| formula | space group | theory | theoretical gap between filled and empty levels [eV] |
|---|---|---|---|
| ZnCdSeTe | P3m1 | DFT-PBE | 0.125 |